At the r²SCAN level, vanadium (V, which isn't a vacancy) on Ti's site in tetragonal BaTiO3 [P4mm] (remark: the perfect host is probably unstable at 0 K) shows a distance from the V atom to its nearest neighbour, O (charge +1) of 1.74 Å, a displacement of the V atom from the lattice site (charge +1) of 0.06 Å, a distance from the V atom to its nearest neighbour, O (charge 0) of 1.74 Å, a displacement of the V atom from the lattice site (charge 0) of 0.01 Å, a distance from the V atom to its nearest neighbour, O (charge -1) of 1.94 Å and a displacement of the V atom from the lattice site (charge -1) of 0.06 Å.

At the r²SCAN level, vanadium at the lead position in PbZrO$_3$ [Pbam, #55] (Wyckoff position 4h, coordinated by 8 O at 2.73 Å on average) shows a distance from the V atom to its nearest neighbour, O (charge 0) of 2.08 Å, a displacement of the V atom from the lattice site (charge 0) of 0.61 Å, a distance from the V atom to its nearest neighbour, O (charge -2) of 2.06 Å and a displacement of the V atom from the lattice site (charge -2) of 1.34 Å.

At the DD-RSH-CAM level, vanadium at the lithium position in rhombohedral LiNbO$_3$ [R3c, #161] shows a distance from the V atom to its nearest neighbour, O (charge +4) of 1.73 Å, a displacement of the V atom from the lattice site (charge +4) of 0.09 Å, a distance from the V atom to its nearest neighbour, O (charge +3) of 1.76 Å, a displacement of the V atom from the lattice site (charge +3) of 0.18 Å, a distance from the V atom to its nearest neighbour, O (charge +2) of 2.01 Å and a displacement of the V atom from the lattice site (charge +2) of 0.14 Å.

At the HSE06 level, vanadium at the lead position in ordered PbZr$_{0.5}$Ti$_{0.5}$O$_3$ [R3m, #160] (at the 3a Wyckoff position with 9 O nearest neighbours, average distance 2.77 Å) shows a distance from the V atom to its nearest neighbour, O (charge +3) of 1.55 Å, a displacement of the V atom from the lattice site (charge +3) of 1.10 Å, a distance from the V atom to its nearest neighbour, O (charge +1) of 1.94 Å, a displacement of the V atom from the lattice site (charge +1) of 0.87 Å, a distance from the V atom to its nearest neighbour, O (charge 0) of 2.01 Å and a displacement of the V atom from the lattice site (charge 0) of 0.75 Å.